cubic rhodium monosilicide (RhSi) [P213, no. 198], B20 structure, shear on the (001) plane in the [110] direction, all other stress components relaxed to zero / RPBE / true shear stress τ at γ = 1.4% 1.27 GPa / true shear stress τ at γ = 3.5% 3.16 GPa / true shear stress τ at γ = 7% 6.16 GPa / true shear stress τ at γ = 10.5% 8.85 GPa / true shear stress τ at γ = 14% 11.1 GPa / true shear stress τ at γ = 17.5% 12.8 GPa